HISS gives V_O+F near the SiO2/4H-SiC polar-face interfaces (0.7 Å into the a-SiO2 from interface 2, (000-1) C face of 4H-SiC in contact with SiO2) (remark: one site in one model; its depth differs with its charge; the same calculation in HSE06 missed its lab check) a transition level above valence band of 4H-SiC (0/-1) of 2.22 eV.